rock-salt NaCl, at 2 GPa by revPBE -> electron effective mass 0.40 electron masses
InAlO3 [R3m], -1.2% biaxial strain in the (0001) plane by PBEsol -> electron effective mass 0.27 electron masses
trigonal HfSiC2 [P3m1, No. 156] by LDA -> electron effective mass 0.33 electron masses
2H-SiC, strained +2.25% in shear between [0001] and [11-20] by PBEsol -> electron effective mass 0.35 electron masses; vs experimental value: unstrained SiC (alpha, wurtzite, P63mc): electron mass = 0.6 m_e (300 K)
half-Heusler TiNiGe [F-43m] by PBEsol -> electron effective mass 0.88 electron masses
C [Fd-3m] by GLLB-SC -> electron effective mass 0.39 electron masses; vs experimental value: electron mass = 0.386 m_e (diamond, single crystal, conductivity, time-resolved cyclotron resonance)
cubic Cu2O [Pn-3m, No. 224], -1% biaxial strain parallel to (001) by WC -> electron effective mass 0.94 electron masses; vs experimental value: unstrained Cu2O (Pn-3m): electron mass = 0.96 m_e
B3 BeS by PBE+D4 -> electron effective mass 0.37 electron masses
CaF2 [Fm-3m], at 8 GPa by PBE -> electron effective mass 0.56 electron masses
trigonal YAlN2 [P3m1, No. 156], +3% biaxial strain parallel to (0001) by r2SCAN -> electron effective mass 0.24 electron masses
trigonal ordered Mg0.5Cd0.5Se [P3m1, No. 156], keeping the MgZnSe2 lattice by mBJ -> electron effective mass 0.22 electron masses
B1 SrSe, uniaxial [110] strain of -2.4%, laterally clamped by LDA (remark: doubtful) -> electron effective mass 0.34 electron masses